Formula	Case	Functional	Remark	Result
F on O's site in amorphous In-Ga oxide (In:Ga = 3:1)	at an O site originally bonded to In at 2.06 Å, In at 2.07 Å, In at 2.10 Å	HSE06 (relaxed in HSE06)	a learned potential made the glass; not checked against measurements; one site in one model	Ec − ε(+/−) -0.97 eV
a-Al₂O₃ (7.2 OH/nm²)	reaction O-H* + MoCl5 → O-MoCl4* + HCl at a full inhibitor layer of butanoic acid (bound by nPrCOOH + OH* → C4H7O2* + H2O; 4.5 per nm²), 1.11 nm² cell, gas at 10 Pa	transition-state theory on rev-vdW-DF2//r²SCAN+rVV10	not checked against measurements; from a constrained structure, not a true saddle; one patch of a glass that a learned potential made; the final products' energy is unknown; the slab has a lower form; with estimated vibrations	log10 of the site-normalized net reaction rate in s⁻¹ at 250 °C, with competing channels neglected -36.5; log10 of the site-normalized net reaction rate in s⁻¹ at 400 °C, with competing channels neglected -28.9; log10 of the site-normalized net reaction rate in s⁻¹ at 550 °C, with competing channels neglected -24.1
gaseous AlH2(NEtMe)	name: (ethylmethylamido)dihydridoaluminium	binary-encounter-Bethe (BEB) theory on Hartree-Fock orbitals with an ωB97M-V threshold	not checked against measurements	total electron impact ionisation cross-section at 70 eV 14.1 Å²; total electron impact ionisation cross-section at 100 eV 13.6 Å²; total electron impact ionisation cross-section at 200 eV 10.6 Å²; total electron impact ionisation cross-section at 500 eV 6.12 Å²; total electron impact ionisation cross-section at 1000 eV 3.69 Å²
Si₂H₆ on β-Si₃N₄(0001) with surface coverages of 6.0 OH/nm² and 6.0 NH/nm²	coverage 0.67 per nm², intact	RPBE-D3//r²SCAN+rVV10	not checked against measurements; the surface is metastable, as it has a lower form	adsorption energy E_ads (negative = exothermic) -0.35 eV